Calculated properties

WC predicts that orthorhombic Ba2SSe3Sr2 (Pmmm, No. 47) (remark: doubtful: it includes the strain energy of another functional's geometry) has an excess enthalpy over a mechanical mixture of Pmmm Ba4SSe3 and Pmmm Sr4SSe3 of 23.24 meV atom⁻¹.